{"formula": "monoclinic arsenic(III) selenide", "case": "Ca replacing As, 4e position, CN = 3 (Se), average neighbour distance 2.42 Å", "xc": "r2SCAN+rVV10", "QTAIM charge of the Ca atom with the defect in the +3 charge state [e]": 1.53, "QTAIM charge of the Ca atom with the defect in the +1 charge state [e]": 1.50, "QTAIM charge of the Ca atom with the defect in the -1 charge state [e]": 1.49}
{"formula": "rhombohedral barium titanium oxide", "sg": "R3m", "case": "Ca replacing Ti", "xc": "DFT (r2SCAN)", "QTAIM charge of the Ca atom with the defect in the 0 charge state [e]": 1.54, "QTAIM charge of the Ca atom with the defect in the -2 charge state [e]": 1.52}
{"formula": "bare (100) facet of CaO", "case": "top Ca atom (originally bonded to 5 O) carrying 2 HCOO (the surface has 2 H on its O atoms), A = 1.37 nm² per surface cell", "xc": "r2SCAN+rVV10", "remark": "a state may be metastable", "Bader charge of the Ca atom [e]": 1.57, "total Bader charge on the ligands [e]": -1.73, "displacement of the Ca atom away from the surface [Å]": 0.32, "smallest bond length linking the calcium atom to the surface [Å]": 2.30, "number of remaining Ca–surface bonds": 5}